Calculated properties

Compound & Space group & Method & Remark & net magnetic moment μ [Bohr magnetons per atom] \\
\hline
IrWB$_6$ & R3m & DFT (PBE) & - & 0.0 \\
CrCo$_2$AgSe$_4$ & C2/m & DFT (r2SCAN) & - & 0.0 \\
GeCH$_3$F$_3$ & R3m & rev-vdW-DF2 & - & 0.0 \\
Sr2BeN2 & I4/mmm & DFT (r2SCAN) & - & 0.0 \\
LiOsSi & Pnma & DFT (r2SCAN) & - & 0.0 \\
GdCdAlTiO6 & Pc & r2SCANh & - & 0.7 \\
InPtTm & P$\bar{6}$2m & DFT (r2SCAN) & 4f moments left out & 0.0 \\
PaYRa$_2$O$_6$ & P4/mnc & DFT (r2SCAN) & - & 0.0 \\